{"compound": "O interstitial near the amorphous Al2O3/amorphous In3GaZn2O8 interface", "system": "interface 1, 2.4 Å into a-In3GaZn2O8, bonds to 2 Ga + 1 O (q = +2) and to 2 Ga + 1 Zn (q = -2)", "method": "HISS", "remark": "one site in one model; shallow levels aren't counted; the defect moves or rebonds away from this site; its depth differs with its charge", "stable charge with the Fermi level at the VBM of amorphous In3GaZn2O8 [e]": 2, "stable charge with the Fermi level at the CBM of amorphous In3GaZn2O8 [e]": -2}